Compound & Symmetry & System & Theory & Result \\
\hline
alpha-alumina & - & silicon–carbon defect pair (Si_Al–C_Al), C1 geometry, q = -1 & RPBE at r2SCAN's lattice & mean separation of the defect's carbon atom from 2 neighbouring oxygen atoms 1.441 Å; mean separation of the defect's silicon atom from 3 neighbouring oxygen atoms 1.623 Å \\
polar orthorhombic hafnium oxide & Pca2₁ & carbon-on-oxygen substitution (C_O), net charge +2, oxygen site of coordination number 4, defect symmetry C1 & RPBE at r2SCAN's lattice & mean separation of the defect's carbon atom from 2 neighbouring oxygen atoms 1.503 Å \\